First-principles data

| crystal | space group | case | functional | remark | result |
|---|---|---|---|---|---|
| an O vacancy in amorphous InGaZnO4 of low density (5.53 g/cm³) | - | 168-atom sample no. 1, Fermi level at the conduction band minimum, against ½O2 | DD-PBE0 | a learned potential made the glass; not checked against measurements | site-minimum formation energy, charge +2 3.40 eV; site-minimum formation energy, charge 0 2.64 eV |
| bare α-Al2O3(0001) | - | surface Al atom (bonded to 3 O, and to Cl of the adsorbate; 0.6 Å above the adsorbate-free surface's top heavy atom) beside reacted HCl (split into Cl (on Al) and H (on O)), coverage 0.73 per nm² | r2SCAN ΔSCF on r2SCAN+rVV10 geometries | its lab check passed, but had no case like this; other products may be lower | ΔEB(Al 2p3/2) relative to the substrate line 0.01 eV; Al 2p3/2 CLS in the initial-state approximation, relative to the substrate peak -0.37 eV; core-hole screening contribution to the Al 2p3/2 BE shift relative to the substrate signal 0.38 eV |
| clean Si(001)-2×1 | - | band of the bend of SiH bonded to C and two Si (mixed with the skeletal bend at C bonded to four Si; antisymmetric Si-C stretch of C bonded to four Si; the lower in wavenumber of 2 such; 2 modes per cell) at the reacting site after the step SiH2Cl2(g) → SiHCl2* + H* (at the two atoms of one dimer (bare Si and bare C)), 2.4 nm² cell | DFT-PBEsol | not checked against measurements; the product may have lower forms; less sure, as it couples to atoms that were held | infrared band strength per cell for out-of-plane polarisation 0.0 km/mol |
| dissociative electron ionisation of an isolated CoHCl molecule giving neutral CoH, Cl⁺ and 2 outgoing electrons | - | - | PBE0-D3(BJ)//ωB97X-D3(BJ) | not checked against measurements | thermochemical threshold at 0 K 17.00 eV |
| gas-phase dissociation SiPh(OMe)⁺ → Si(OMe)⁺ + Ph | - | - | ωB97M-V//ωB97X-D3(BJ) | not checked against measurements | 0 K dissociation energy 2.04 eV |
| O vacancy with added 2 H near the interface of SiO2 on the polar faces of 4H-SiC | - | 0.9 Å into a-SiO2 from interface 1, SiO2/4H-SiC(0001) (Si face) | DFT-r2SCAN | one site in one model; shallow levels aren't counted; the passivant doesn't stay bonded at the defect | favored charge state with the Fermi energy at the 4H-SiC VBM 2 e; equilibrium defect charge with EF aligned to the bottom of the conduction band of 4H-SiC 0.00 e |
| Cd interstitial in a-InGaZnO4 | - | +2 charge state, average over supercells | DFT-r2SCAN | not checked against measurements; a learned potential made the glass; a lower path may be missing | activation barrier for moving 10 Å from the ground-state site 2.90 eV |
| ZrReSi | No. 189 | crystal structure from r2SCAN | r2SCAN with spin–orbit coupling + Boltzmann transport with a constant mean free path | the same calculation in r2SCAN missed its lab check; so anisotropic that a polycrystal's value can lie far from the mean | effective carrier density derived from the magnitude of the averaged Hall coefficient at 295 K 0.419 ×10²² cm⁻³; μH/λ at 295 K (mean free path λ in nm) 4.03 cm2/V·s |